DFT results

[HSE06 hybrid DFT] an adatom of Ru on free-standing monolayer 2H-WSe2 (remark: the same atoms are lower as another defect; a hybrid suits the metal reservoir poorly; not checked against measurements): neutral formation energy referenced to hcp Ru = 3.90 eV
[rev-vdW-DF2] free-standing 2H-WS2 monolayer containing Cr_W beside V_S (remark: its spin or shape changed in this method; a lower bound, as the guest's own compounds aren't counted; not checked against measurements): formation energy of the neutral defect under W-rich conditions, with μ_Cr referenced to bcc Cr = 2.23 eV, formation energy of the neutral defect under S-rich conditions, with μ_Cr referenced to bcc Cr = 0.98 eV
[rev-vdW-DF2] Os on Mo's site in free-standing monolayer 2H-MoS2 (remark: not checked against measurements): uncharged-defect formation energy (μ_Os from hcp Os, μ_Mo from bcc Mo) = 3.32 eV
[rev-vdW-DF2] N on Se's site beside a vacancy of Se in the same plane in free-standing monolayer 2H-MoSe2 (remark: not checked against measurements): neutral defect formation energy referenced to N2 gas and solid Se = 3.91 eV
[rev-vdW-DF2] (CN)_Te in free-standing monolayer 2H-MoTe2 (remark: not checked against measurements): formation energy when neutral (from graphite, N2 gas and solid Te) = 2.26 eV